r²SCAN+rVV10 with PBEsol's Born charges and ε∞ predicts that a CaTiO₃-based perovskite alloy with 4 Y on the Ca sublattice and 4 Al on the Ti sublattice per 8 formula units (one quasi-random cell, stress-free, space group P1, pseudocubic axes a ≤ b ≤ c, single domain at 0 K and fixed strain) (remark: this method missed its lab check; the perovskite cell's tilts and polarity may come from its cation order; the cell is polar, so this may be a frozen ferroelectric's response; r2SCAN+rVV10 overestimates undoped CaTiO3's permittivity) has an a-axis large-signal dielectric constant κ for a ±1 MV/cm field swing of 35.8, a change in a-axis polarization from 0 to 1 MV/cm for the field polarity with the smaller response of 3.06 μC/cm², a volumetric energy density on charging to 1 MV cm⁻¹ in the dielectrically stiffer sense along a of 1.51 J/cm³, an a-axis polarisation induced by a field of 1 MV/cm in the more polarisable sense of 3.10 μC/cm² and an energy storage density at 1 MV/cm along the a axis, in the softer sense of 1.54 J/cm³. rev-vdW-DF2//r²SCAN+rVV10 gives the reaction Ni* + 2 Cl* + 2 Hhfac(g) → Ni(hfac)2(g) + 2 HCl(g) at the added Ni atom (originally bonded to 4 Cl) on NiCl2(10-14) with one added NiCl2 unit (1.44 nm² cell) (remark: r2SCAN+rVV10 missed its lab check on which materials etch; a structure isn't fully relaxed; another spin state is close in energy) an overall reaction energy per atom removed of -0.02 eV. r²SCAN+rVV10 gives antipolar orthorhombic (Pbca) Hf0.5Zr0.5O2 with Mg on 9.38% of the cation sites and compensating vacancies on 4.69% of the O sites (stress-free, one quasi-random Zr15Hf14Mg3O61 cell) a mean Bader net atomic charge on magnesium of 1.77 e, a mean Bader net atomic charge on hafnium of 2.71 e, a mean Bader net atomic charge on zirconium of 2.68 e and a mean Bader net atomic charge on oxygen of -1.37 e. r²SCAN-D4//ωB97X-D3(BJ) predicts that the loss of CO from Ni(CO)(PF₃) to give Ni(PF₃) in the gas phase (remark: not checked against measurements) has a BDE at 0 K of 2.30 eV.